PBEsol run on Al₅Ag [P3m1], Cu replacing Ag (site 2 of 2), 1-in-8 replacement finished: DOS within ~0.4 eV of EF = 0.375 states/eV per atom
optB88-vdW run on TaW2Mo5 [P42/mmc] finished: DOS within ~0.4 eV of EF = 0.496 states/eV per atom
r2SCAN+SOC run on LaTe2S, neutral Te vacancy in a sheet, 32-atom cell finished: DOS within ~0.4 eV of EF = 0.163 states/eV per atom
r²SCAN run on WNb₂HfC₃ [R3m], Zr replacing Nb (3-fold site), 1-in-14 replacement finished: DOS within ~0.4 eV of EF = 0.355 states/eV per atom
HSE06 run on Hf₂ScBa₃O₉ [P3̄m1], Nb replacing Hf, 1-in-4 replacement finished: DOS within ~0.4 eV of EF = 0.386 states/eV per atom
HSE06 run on Al₅NiIrRu₃ [P4mm] finished: DOS within ~0.4 eV of EF = 0.300 states/eV per atom
HSE06 run on AgAu₂Pd₆ [C2/m], neutral Ag vacancy, 36-site supercell finished: DOS within ~0.4 eV of EF = 0.734 states/eV per atom
PBEsol run on InAl5P3As3 [P3m1] finished: DOS within ~0.4 eV of EF = 0.246 states/eV per atom